Simulation summary

compound; space group; system; method; remark; ΔE_sub [eV]
orthorhombic ordered Mg0.5Hg0.5Se; No. 31; Sb at the Se position (next to 1 Hg and 3 Mg), 1 in 16; PET-MAD-S 1.6 (machine-learned potential); -; 2.72
tetragonal AgZn2AlO4; No. 121; Ge at the Al position, 1 in 4; r2SCAN meta-GGA; -; 4.01
L12 Pt3Sn; -; Lu at the Sn position, 1 in 8; r2SCAN+SOC; -; -2.98
MoSi2-type Ti2Pd; No. 139; La at the Ti position, 1 in 18; DFT (PBEsol); -; 1.72
β-bismuth tantalate; -; Zn at the Bi position (site 2 of 2), 1 in 4; r2SCAN meta-GGA; doubtful: it includes the strain energy of another functional's geometry; 1.90
orthorhombic IrCuIn4; No. 69; Ni at the Cu position, 1 in 4; HSE06 hybrid DFT; -; -0.33
ScCu4Sn; F-43m; Li substituting for Cu, 1 in 16; SevenNet-l3i5 (machine-learned potential); -; -0.15
tetragonal Sc2RuCo; No. 123; Pd at the Co position, 1 in 8; r2SCAN meta-GGA; -; -1.57
monoclinic Hf5Zr2N2; No. 12; C at the N position, 1 in 8; r2SCAN meta-GGA; doubtful: two programs disagree under PBEsol; 1.92
rhombohedral Fr3Cu3As2; No. 166; Te at the As position, 1 in 8; r2SCAN meta-GGA; doubtful; 0.32
orthorhombic Ca2AgCu3Sn4; No. 21; Zr at the Ca position, 1 in 6; HSE06 hybrid DFT; doubtful; 1.28
tetragonal Ti2Ag; No. 139; W at the Ag position, 1 in 9; OFR2; doubtful: it includes the strain energy of another functional's geometry; 0.83
tetragonal Ag3SiTe4; No. 121; Ga at the Si position, 1 in 5; HSE06 hybrid DFT; -; -0.24
Cu2ZnGeTe4; I-4; Br substituting for Te, 1 in 16; PET-MAD-S 1.6 (machine-learned potential); -; -0.03
infinite-layer CaCuO2; -; Hf at the Ca position, 1 in 8; PET-OMAD-S (machine-learned potential); -; -2.12
zinc(II) oxide; -; Mo at the Zn position, 1 in 18; r2SCAN+rVV10; -; 3.31
tetragonal CaLaSe2; No. 141; Br at the Se position, 1 in 16; optB88-vdW; doubtful: it includes the strain energy of another functional's geometry; 0.93
monoclinic yttrium niobate; -; Bi at the Nb position, 1 in 4; r2SCAN meta-GGA; -; 7.78
orthorhombic Ga3AlP3As; No. 25; Zn at the Al position, 1 in 4; HSE06 hybrid DFT; doubtful: it includes the strain energy of another functional's geometry; 1.70
In6GaP4As3; Cm; S substituting for As (next to 4 In), 1 in 9; DFT-LDA; doubtful: it includes the strain energy of another functional's geometry; -0.28
orthorhombic perovskite lanthanum gallate; -; Ti at the La position, 1 in 8; r2SCAN meta-GGA; -; 4.02
orthorhombic Ag2GeS3; No. 36; Sn at the Ge position, 1 in 6; r2SCAN meta-GGA; -; -0.06
Mg2Cd5STe6; Cm; Se substituting for Te (site 5 of 6), 1 in 12; MS1; doubtful: it includes the strain energy of another functional's geometry; -0.38
ThSi2-type yttrium disilicide; No. 141; Ce at the Y position, 1 in 10; PET-OMat-S (machine-learned potential); -; -0.40
orthorhombic AuAg4Ga; No. 38; Al at the Ga position, 1 in 6; DFT (PBEsol); -; -0.17
tetragonal Ba2Ag2NiO2Se2; No. 139; Sb at the Se position, 1 in 8; DFT-LDA; doubtful: it includes the strain energy of another functional's geometry; 1.60
M'-yttrium tantalate; -; Sc at the Y position, 1 in 4; N12; doubtful: it includes the strain energy of another functional's geometry; 0.99
trigonal Mo3S3Se2Te; No. 156; P at the Te position, 1 in 4; DFT-LDA; doubtful: it includes the strain energy of another functional's geometry; -0.17
trigonal ordered CdS0.375Se0.625; No. 156; As at the Se position (site 2 of 5), 1 in 15; PET-OMat-S (machine-learned potential); -; 1.78
triclinic Si7C3Ge4; No. 1; Ga at the Si position (site 6 of 7), 1 in 14; r2SCAN meta-GGA; -; -0.27
rhombohedral gallium(II) sulfide; No. 166; Ta at the Ga position, 1 in 14; r2SCAN+D3(BJ)-ATM; -; 2.21
CsPbBr3; R-3c; Bi substituting for Pb, 1 in 6; MACE-MPA-0 (machine-learned potential); -; 0.78